DFT results

free-standing (110) slab of tetragonal (P42/nmc) Hf0.5Zr0.5O2 with 6 cation layers, orientation referred to a 3.6 × 3.6 × 5.2 Å cell, alternate Hf and Zr planes, 1 replacements of 3 O by 2 N on each surface per 26 Å² cell by LDA on r²SCAN+rVV10 geometries (remark: not checked against measurements; the bare film is only metastable; it may have no barrier to the lower form; only metastable) -> energy change from the bare film (per 3 O replaced by 2 N, taking up NH3 and giving off H2O, negative if favorable) 4.860 eV